Simulation summary

With DD-PBE0, we obtain for oxygen vacancy in amorphous gallium–zinc oxide (Ga:Zn atomic ratio 1:1) (162-atom model no. 7) (remark: a learned potential made the glass; not checked against measurements) a long-range migration barrier from the lowest-energy site, charge state +2 of 1.89 eV. With HSE06 on r2SCAN geometries, we obtain for an O atom (neighbours Zn at 1.98 Å (which has 3 O), Zn at 1.98 Å (4 O), Zn at 2.00 Å (4 O), In at 2.13 Å (6 O); 3.24 Å from the defect) at interstitial H (charge -1; as H on metal; nearest metals Zn at 1.6 Å, Zn at 1.7 Å, Zn at 2.6 Å, Zn at 2.6 Å and Zn at 2.8 Å) in amorphous indium-zinc oxide (1:3 In:Zn) (remark: such values missed their lab check; a learned potential made the glass; usually not the lowest form at this charge; includes a lasting rearrangement of the glass) a ¹⁷O quadrupole coupling C_Q (eQV_zz/h) of -1.53 MHz and an EFG asymmetry parameter η of 0.72. With scalar-relativistic CCSD(T), we obtain for a single gas-phase pair of neutral Ni and Xe atoms (lowest state found, E(AB) − E(A) − E(B)) (remark: not checked against measurements; less sure, as one determinant describes the pair poorly) an interatomic potential at 2.8 Å of 0.200 eV. With r2SCAN + SOC + Boltzmann transport with a constant mean free path, we obtain for BaMg2Si2 (I4/mmm) (r2SCAN structure) (remark: not checked against measurements) a relative resistivity change in a transverse magnetic field (orbital effect, averaged over three axes, B times mean free path of 100 T nm) of 3.2 %, a relative resistivity change in a transverse magnetic field (orbital effect, averaged over three axes, B times mean free path of 1000 T nm) of 120 %, a longitudinal orbital magnetoresistance Δρ/ρ at Bℓ = 100 T nm, averaged over three axes of 1.1 % and a longitudinal orbital magnetoresistance Δρ/ρ at Bℓ = 1000 T nm, averaged over three axes of 13 %. Calculations on an ordered monolayer of the alkyne C14H26 (R-C≡CH → RCC* + ½ H2, R = dodecyl) on clean cobalt (0001) surface with rev-vdW-DF2 (remark: this kind of calculation missed its lab check) yield a packing density with the lowest energy per molecule among 3.81, 4.76 and 5.44 of 4.76 molecules/nm². Calculations on a single gas-phase pair of neutral N and Rb atoms (lowest state found, E(AB) − E(A) − E(B)) with scalar-relativistic LDA (remark: not checked against measurements) yield an interatomic potential at 1 Å of 40.91 eV, an interatomic potential at 1.1 Å of 23.78 eV, an interatomic potential at 1.2 Å of 13.77 eV, an interatomic potential at 1.3 Å of 7.932 eV, an interatomic potential at 1.4 Å of 4.504 eV and an interatomic potential at 1.5 Å of 2.482 eV. With rev-vdW-DF2//r2SCAN+rVV10, we obtain for the reaction N-AlMe2* + NH3 + NH3 → N-AlMe(NH2)* + CH4 + NH3 (co-reactant's ligand exchange; following N-H* + AlMe3 → N-AlMe2* + CH4; the grafted Al is bonded to one N and one NH2 of the surface) on AlN(10-10), with one NH2 on each top Al and one H on each top N (0.93 nm² cell) (remark: not checked against measurements) a coadsorption energy of the two molecules prior to reaction (negative when bound) of -0.71 eV, a net reaction energy including product desorption, from separated reactants to separated products of -0.66 eV, an E(separated products, best site found) − E(separated reactants) of -1.11 eV, an energy change from separated reactants to products still adsorbed on the surface of -1.29 eV and a ΔE<sub>des</sub> for release of both gas-phase products of 0.64 eV. With r2SCAN-D4//ωB97X-D3(BJ), we obtain for the product complex of the gas-phase ligand exchange Nb((CH3)3CN)(N(CH3)2)3 + AlCl3 → Nb((CH3)3CN)(N(CH3)2)2Cl + Al(N(CH3)2)Cl2 (spin-zero state) (remark: not checked against measurements) an enthalpy change from the free reactants at 298 K of -249.3 kJ/mol. With scalar-relativistic r2SCAN, we obtain for an isolated pair of neutral Mn and Sb atoms (lowest electronic state found, classical scattering by the repulsive part of the potential, by centre-of-mass energy) (remark: not checked against measurements) a momentum-transfer cross section at 100 eV of 4.55 Å², a momentum-transfer cross section at 300 eV of 2.81 Å², a momentum-transfer cross section at 1000 eV of 1.47 Å² and a momentum-transfer cross section at 3000 eV of 0.776 Å². With ωB97M-V//ωB97X-D3(BJ), we obtain for gaseous Zr(NMe2)2(OH)⁺ (cation of: bis(dimethylamido)(hydroxo)zirconium) a spin multiplicity of the ground state of 1. Calculations on a pseudomorphic zinc monolayer on copper (100) with PBEsol (remark: the added element's arrangement is assumed) yield a work function φ of 4.48 eV. Calculations on the H⁻ + TeCl⁺ ion-pair channel of gas-phase TeHCl under electron impact with B2GP-PLYP-D3(BJ)//ωB97X-D3(BJ) (remark: not checked against measurements) yield a thermodynamic threshold energy at 0 K of 10.78 eV.